Within r2SCAN+rVV10, a surface Hf atom (bonded to 6 O, and to F of the adsorbate; 1.5 Å below the adsorbate-free surface's top heavy atom; one of 2 alike) beside reacted F2 (split into 2 × F (on Hf)) on OH-terminated m-HfO2(-111) (terminal OH: 2.3 nm⁻², bridging OH: 2.3 nm⁻²) (adsorbed at an areal density of 0.76/nm²) (remark: other products may be lower) is found to have a minimum Hf–O bond length of 2.01 Å, a max. Hf-O bond distance of 2.30 Å and a Hf(surface)-F(adsorbate) bond distance of 1.99 Å.